* CdHgTe2 (cadmium mercury telluride) in P3m1, (11-20) surface, 4.6 Å slab: PBEsol calculated minimum vertical band gap 1.919 eV